Benchmark for alpha-CsCl

Longitudinal speed of sound. Calculations give 2.67 km/s with revTPSS, 3.13 km/s with LDA, 2.37 km/s with SevenNet-0 (machine-learned potential), 2.99 km/s with vdW-DF3-opt2, 2.55 km/s with GGA-PBE, 3.014 km/s with r²SCAN+D3(BJ), 2.818 km/s with GGA-PBEsol, 2.774 km/s with PET-OMAD-S (machine-learned potential), 2.734 km/s with PBE+D3(BJ), 2.79 km/s with MS2, 3.06 km/s with rVV10, 2.89 km/s with r²SCAN, 2.97 km/s with r²SCAN+D3 and 2.55 km/s with revPBE+D3. In the lab it is 2.809 km/s (CsCl type, 298 K, Hill average from single-crystal constants, ultrasonic pulse), 2.839 km/s (CsCl structure, polycrystal, derived from elastic constants and density, VRH average) and 2.82 km/s (CsCl type, 286 K, Hill average from single-crystal constants, ultrasonic pulse).